Simulation summary

Q: What does r2SCAN+rVV10 give for orthorhombic CeErSe3 (Cmcm, No. 63)?
A: The electron effective mass along a is 0.35 mₑ, the electron effective mass along the b axis is 0.82 mₑ and the m_e*[001] is 0.83 mₑ.

Q: What does r2SCAN give for tetragonal NbP2S8 (P-4n2, No. 118)?
A: The conduction-band effective mass parallel to the ab plane is 2.0 mₑ and the m_e*[001] is 5.5 mₑ.

Task: estimate the r2SCAN+rVV10 result for orthorhombic C20H10N4O4 (Cmce, No. 64).
Answer: m_e*[001] 3.0 mₑ and electron effective mass along the b axis 3.7 mₑ

Task: estimate the r2SCAN result for monoclinic CsLi2(OH)3 (P21/m, No. 11).
Answer: electron effective mass along an axis tilted 6 degrees from [101] 0.48 mₑ, electron effective mass along the b axis 0.53 mₑ and electron effective mass along an axis tilted 6 degrees from [10−1] 0.56 mₑ